Computed values

At the r2SCAN+rVV10 level, the reaction Ru(chd)(CO)3 → C9H7O3Ru* + H* (by C-H scission; Ru(chd)(CO)3 = tricarbonyl(1,3-cyclohexadiene)ruthenium) at a full inhibitor layer of ethanol (bound by EtOH → C2H5O* + ½ H2; 5.7 per nm²) on pristine Ru(0001) (cell footprint 1.57 nm²) (remark: an unconfirmed saddle; the inhibitors move aside, over an unknown barrier) shows a partial charge of the reacting Ru atom at the transition state from Bader analysis of 0.02 e, a partial charge of the reacting C atom at the transition state from Bader analysis of -0.04 e and a partial charge of the reacting H atom at the transition state from Bader analysis of -0.18 e.